Simulation summary

Formula & Space group & Case & Theory & N(E) within ~0.4 eV of E$_{F}$ [states/eV per atom] & Near-E$_{F}$ spin polarization [%] & Maximum site-projected spin moment [μB] \\
\hline
Fe$_{5}$Al$_{8}$ & I$\bar{4}$3m & point defect $\mathrm{Os_{Fe}}$ (13-fold site), 1 in 10 & r2SCAN & 0.312 & -34.75 & 2.372 \\